MACE-MPA-0 (machine-learned potential) predicts that MnFeCo2Ni4 (space group Pmm2) has a shear modulus (Hill average) of 92.11 GPa and a Young's modulus (Hill average) of 236.2 GPa. MEAM (force field) gives MnFeCo (space group I4mm) a shear modulus (Hill average) of 56.49 GPa, a Young's modulus (Hill average) of 153.0 GPa, an elastic constant C11 of 269.4 GPa, an elastic constant C12 of 103.2 GPa, an elastic constant C13 of 154.2 GPa and an elastic constant C33 of 216.3 GPa.